First-principles data

At the r2SCAN+rVV10 level, CsK2As (Fm-3m) shows a B_0 of 18 GPa.
According to PBE, Na2SO4 (I-4) has a B_0 of 26 GPa. Measurements on Na2SO4 (thenardite, Fddd) find a bulk modulus of 43.4 GPa (single crystal, 298 K, adiabatic).
According to r2SCAN+U, Ba2MnRhO6 (Fm-3m) has a B_0 of 116 GPa.
According to r2SCAN+rVV10, FrCuNpTe3 (Cmcm) has a B_0 of 26 GPa.